First-principles data

Crystal, System, Theory, Remark, Result
interstitial N at the coincidence interface of Si-terminated CoSi2(111) with N-terminated WC-type TaN(0001), "lowest-energy interstitial site, 1 solute per 0.86 nm², 7:12 surface-cell coincidence, twist 10.9°, TaN strain -2.2% and -2.2%", DFT-r2SCAN, "not checked against measurements; an idealized interface, with no sites tried inside the TaN; a lower structure may exist; the clean interface may be only metastable", "ΔE_seg (bulk interstitial reference in CoSi₂, negative = segregation favored) -2.26 eV"
interstitial fluorine at the Σ = 5 (310)[001] symmetrical tilt grain boundary in fluorite-type CoSi₂, solute concentration at the boundary of 1 atom/0.89 nm², DFT-r2SCAN, not checked against measurements, interstitial segregation energy from bulk CoSi₂ at the lowest-energy segregation site (negative if exothermic) -2.69 eV
interstitial boron at the commensurate interface between Ru(0001) and silicon-terminated CoSi₂(111), "one impurity atom per 0.86 nm² at the lowest-energy interstitial site, commensurate at 7:13 surface unit cells, relative rotation 5.2°, Ru slab under 2% and 2% strain", DFT-r2SCAN, "not checked against measurements; an idealized interface, with no sites tried inside the Ru", "ΔE_seg (bulk interstitial reference in CoSi₂, negative = segregation favored) -2.73 eV"